Compound & Space group & System & Functional & Average outward breathing displacement of the defect's nearest neighbours [angstrom] & Largest host-atom relaxation distance [angstrom] \\
\hline
CaMgHf2P4 & P4/mmm & neutral Ca-on-Hf antisite, 64-atom cell & r2SCAN & 0.141 & 0.212 \\